r2SCAN+D3(BJ) predicts that the neutral Rh vacancy (site 3 of 3) in orthorhombic Sc6Rh5Ge (Immm, no. 71) (cell size N_atoms = 24) has a near-Fermi-level density of states (DOS, window half-width ≈ 0.4 eV) of 0.501 states/eV per atom.
r2SCAN+SOC gives the (0001) surface of rhombohedral Y2Pt6P (R-3m, no. 166) (slab thickness = 17.0 Å) (remark: doubtful: it includes the strain energy of another functional's geometry) a surface energy of 1.1 J/m2.
PBEsol+DMFT gives a Si atom occupying a C lattice site (site 3 of 3) in triclinic Cu2C3S3 (P-1, no. 2) (16.7% Si doping) a largest lasting magnetic moment of any d shell in the paramagnetic regime of 0.036 Bohr magnetons and a largest instantaneous d-electron local moment of 0.433 Bohr magnetons.
vdW-DF2 predicts that the (010) surface of orthorhombic SrLa7 (Immm, no. 71) (slab thickness = 11.4 Å) (remark: doubtful: it includes the strain energy of another functional's geometry) has a surface energy of 0.9 J/m2.
r2SCAN gives the (11-20) surface of rhombohedral FeCo4Ni3 (R3m, no. 160) (slab thickness = 4.9 Å) a workfunction of 4.4 eV.
PBEsol predicts that the (010) surface of Zr2Mo3Si4 (P21/c) (13.4 Å film) has a surface energy of 2.5 J/m2.
r2SCAN+SOC predicts that the (10-10) surface of hexagonal BaPt2In (P6_3/mmc, no. 194) (slab thickness = 12.0 Å) has a workfunction of 3.5 eV.
vdW-DF-cx predicts that the (110) surface of Ir3Ni (P4/mmm) (7.6 Å film) has a workfunction of 5.3 eV.
MS-B86bl predicts that orthorhombic V2Pd3 (Cmcm, no. 63) (remark: doubtful: it includes the strain energy of another functional's geometry) has a ΔEf of -0.2 eV atom⁻¹.
r2SCAN predicts that the (10-10) surface of Nb2Ru (P-3m1) (11.7 Å film) has an average nearest-neighbour interatomic distance of 2.651 Å, a z_max − z_min of the slab's atomic positions of 10.33 Å and a minimum nearest-neighbour distance of 2.492 Å.
HSE06 predicts that cubic Nb8Mn3Fe5 (Pm-3m, no. 221) has a calculated band gap Eg of 0.0 eV.
PBEsol predicts that the (100) surface of HfPd2Cu (I4/mmm) (3.9 Å film) has a surface energy of 2.2 J/m2.